Ag2 Fr1 Rb1 Te2 in C2/m by GGA-PBEsol => volume 35.2 Å³/atom
LaN2 in I4/mmm by r²SCAN => volume 14.5 Å³/atom
Ag2 Ge1 Mg1 S4 in I-4 by LDA => volume 21.1 Å³/atom
V2Pd8NiRu in C2/m, +1.6% uniaxial strain along [010] by HSE => volume 14.0 Å³/atom
ordered Hg0.5Zn0.5Se in P-4m2, at 1.5 GPa by Stillinger-Weber (force field) => volume 24.7 Å³/atom
Al3 Nb1 in Pm-3m by GGA-PBEsol => volume 15.6 Å³/atom
C2 P1 Ta4 Zn1 in P-6m2 by r²SCAN => volume 13.9 Å³/atom
Cr1 Rb1 S2 in R3m, +1% biaxial strain in the (10-10) plane by MS-PBEl => volume 22.6 Å³/atom